Simulation summary

When SnMg2GeAsP3 (P1) is calculated with hybrid DFT (HSE06) (remark: doubtful: it includes the strain energy of another functional's geometry), the energy relative to the composition-weighted average of Mg2SnGeP4 and Mg2SnGeAs4 in their I-4 forms is 2.378 meV/atom.